First-principles data

GaAs (F-43m), Al on Ga's site at the Ga core of the 90° Shockley partial, Burgers vector 1/6⟨112⟩, line along ⟨110⟩, glide plane (111), core structure: glide set, with the double-period reconstruction, one defect per 16.0 Å of line by HSE06 on r²SCAN geometries (remark: not checked against measurements) → most stable charge state (at the core, Fermi level at mid-gap) 0.00 e, most stable charge state (in the bulk, Fermi level at mid-gap) 0.00 e